Computed values

r²SCAN on r²SCAN+rVV10 geometries run on slab model of the monoclinic HfO₂ (1̄01) surface (P21/c, free-standing, 6 cation layers), no adsorbates (remark: not checked against measurements) finished: surface energy per unit area (mean of both faces) = 1.6 J m-2, energy with respect to the bulk monoclinic (P21/c) phase = 571.6 meV per cation, vacuum-level difference ΔE_vac between the two sides (absolute value) = 0.00 eV
r²SCAN+rVV10 run on slab model of the tetragonal ZrO₂ (001) surface (P42/nmc, free-standing, 6 cation layers), indexed using lattice parameters 3.6, 3.6 and 5.2 Å, applied biaxial strain of +3%, nothing adsorbed, symmetry-restricted geometry (remark: not checked against measurements; keeps its phase only while its symmetry is held) finished: surface energy per unit area (mean of both faces, relative to the equally strained crystal) = 1.6 J m-2, total energy minus that of the strain-free bulk P21/c structure = 629.2 meV per cation, relative energy (vs. this slab's lowest-energy structure found) = 71 meV per cation, vacuum-level difference ΔE_vac between the two sides (absolute value) = 0.00 eV